With MACE-MPA-0 (machine-learned potential), we obtain for HfTiO4 (space group No. 12) a cell volume per atom of 13 Å^3/atom.

With GGA-PBEsol, we obtain for L10 NiZn(110) surface (d_slab = 11.5 Å) a WF of 4.6 eV.

Calculations on YSc4GaN6 (space group No. 10) with MACE-MPA-0 (machine-learned potential) yield a B0 of 174 GPa.

With GGA-PBE, we obtain for the (010) surface of BiSb3SeTe5 (space group Cm) (6.4 Å film) a mean NN distance of 2.811 Å, a vertical distance between the film's topmost and bottommost nuclei of 4.708 Å and a min. internuclear distance of 2.479 Å.

Calculations on BeZn2S2Se(11-20) surface (space group No. 156) (d_slab = 3.7 Å) with GGA-PBEsol yield a γ_surf of 0.3 J m-2.

Calculations on GaInAsSb(11-20) surface (space group No. 156) (d_slab = 6.6 Å) with HSE yield a CBM depth below vacuum of 4.1 eV.

Calculations on SnZnSe2 (space group R3m) with SevenNet-0+D3(BJ) (machine-learned potential) (remark: without LO-TO splitting) yield an ω_max(Γ) of 233 1/cm.

With LDA, we obtain for K2PtC2(11-20) surface (space group No. 164) (d_slab = 12.7 Å) an IP of 2.5 eV.

Calculations on neutral V(As) (site 2 of 5) in Ga6PAs5 (space group No. 156) (36-atom supercell) with PBE+D3(BJ) (remark: doubtful) yield a net magnetic moment of the simulation cell (spin only) of 0.461 μ_B and a highest spin moment of any atom of 0.042 μ_B.

With PBE0@PBE, we obtain for chalcopyrite AgGaS2(110) surface (d_slab = 6.1 Å) a CBM depth below vacuum of 3.5 eV.

With r2SCAN+D3(BJ), we obtain for neutral V(Ag) in Nb3Ag (space group No. 10) (32-atom supercell) a N(E) within ~0.4 eV of EF of 0.830 states/eV per atom.

Calculations on Si3C2Ge (space group No. 4) with r²SCAN yield a cell volume per atom of 13 Å^3/atom.

With PBE+D3, we obtain for a sheet of Sb2OTe2 (space group C2/m) (1 layer) a CBM depth below vacuum of 3.2 eV.

With HSE, we obtain for a 2D sheet of Sb2Se3 (space group No. 62) (layer number N = 1) a calculated Eg^dir of 1.321 eV. Experiment gives bulk Sb2Se3 (Pnma) a smallest direct gap of 1.22 eV.

Calculations on Sn(In) in a sheet of BiInS3 (substituted fraction x = 1/7) with LDA yield a net magnetic moment of the simulation cell (spin only) of 1 μ_B and a highest spin moment of any atom of 0.222 μ_B.

Calculations on O(N) (next to 1 Ga and 3 In) in In2GaN3 (space group No. 186) (substituted fraction x = 1/18) with MACE-MPA-0+D3(BJ) (machine-learned potential) yield a ΔE_sub of -2.7 eV.

Calculations on α-cristobalite GeO2(100) surface (space group No. 92) (d_slab = 5.0 Å) with HSE06@PBE yield an IP of 9.8 eV.

Calculations on neutral V(Bi) (site 2 of 3) in Bi4O4Cl3Br (space group No. 38) (pure-element reservoirs, 24-atom supercell) with PET-OMat-S (machine-learned potential) yield a defect formation energy of 6.9 eV.

With GGA-PBE, we obtain for Na3AsS4(001) surface (space group No. 114) (d_slab = 10.8 Å) a CBM depth below vacuum of 4.2 eV.

Calculations on MgPd2PtN3F3 (space group No. 6) with PET-MAD-S 1.6 (machine-learned potential) yield an enthalpy of formation of -0.6 eV per atom.

With MACE-MPA-0 (machine-learned potential), we obtain for Zn5S2Se2Te (space group No. 44) a cell volume per atom of 23 Å^3/atom.

Calculations on Ni2MnGa(100) surface (space group No. 139) (d_slab = 5.7 Å) with GGA-PBE yield a γ_surf of 1.7 J m-2.

Calculations on W substituting for Re (12-fold site) in Re3N (space group Amm2) (under +3% of biaxial strain in the (11-20) plane, 1 in 24) with PET-OMat-S (machine-learned potential) yield a ΔE_sub of 0.3 eV.

With GGA-PBEsol, we obtain for InGaSb2(11-20) surface (space group No. 156) (d_slab = 6.7 Å) a mean NN distance of 2.684 Å, a vertical distance between the film's topmost and bottommost nuclei of 5.105 Å and a min. internuclear distance of 2.619 Å.